HSE06 gives tetragonal Sc<sub>2</sub>Ni<sub>9</sub>Ga [P4/mmm, tetragonal] (-1.2% biaxial strain in the (001) plane) (remark: doubtful: the cells may be in different spin or electronic states, so their differences needn't come from the stated change) a V/N of 12.0 Å³ per atom.
Stillinger-Weber (force field) predicts that trigonal Cd<sub>2</sub>Hg<sub>2</sub>STe<sub>3</sub> [P3m1, trigonal] has a C44 of 17.00 GPa, a polycrystalline Poisson's ratio ν (Hill average) of 0.322, an isotropic aggregate V<sub>P</sub> of 3.250 km/s, a transverse sound velocity v<sub>t</sub> of the polycrystalline aggregate of 1.664 km/s and a Debye temperature derived from elastic moduli of 175.9 K.